Computed values

Q: What does r²SCAN give for Ti substituting for Cr (site 2 of 2) in rhombohedral MgCr₄S₈ [R3̄m, rhombohedral] (1 in 8)?
A: The lattice constant a is 6.988 Å, the lattice constant c is 17.04 Å, the mean distance from the doped site to its 6 nearest neighbours is 2.435 Å and the change in volume per atom is 0.603 %.

Task: estimate the r²SCAN result for Al substituting for Sn in monoclinic Nb₅Sn [C2/m, monoclinic] (1 in 4).
Answer: lattice constant a 4.593 Å, lattice constant b 13.79 Å, lattice constant c 3.469 Å, mean distance from the doped site to its 14 nearest neighbours 3.052 Å and change in volume per atom -1.155 %

Q: What does HSE give for Ba2VPO7 [Cm]?
A: The lattice constant a is 7.738 Å, the lattice constant b is 10.19 Å and the lattice constant c is 4.991 Å.

Task: estimate the HSE result for orthorhombic ordered Mg₀.₇₅Zn₀.₂₅Se₀.₂₅S₀.₅Te₀.₂₅ [Pmm2, orthorhombic].
Answer: lattice constant a 4.127 Å, lattice constant b 4.175 Å, lattice constant c 11.67 Å, density 3.378 g/cm³, mean distance to the nearest neighbour 2.490 Å and mean distance from Se to its 4 nearest neighbours 2.560 Å